First-principles data

At the PBEsol on HSE06 geometries level, Ge substituting for Al in sapphire (Al₂O₃) (charge 0, spin 1/2, about C3 symmetry, nucleus: Al with 6 O at 1.86 to 1.97 Å, 2.75 Å from the atom with the most spin) (remark: this charge is never the stable one) shows a ²⁷Al CQ of 2.24 MHz and a Voronoi spin population of the atom of -0.001 electrons. According to DD-PBE0 on HSE06 geometries, Si substituting for N in AlN (charge +1, spin 1, about Cs symmetry, nucleus: Al with 4 N at 1.86 to 2.27 Å and 1 Si at 2.41 Å, 2.41 Å from the atom with the most spin) has a ²⁷Al CQ of 15.2 MHz and a Voronoi spin population of the atom of 0.111 electrons.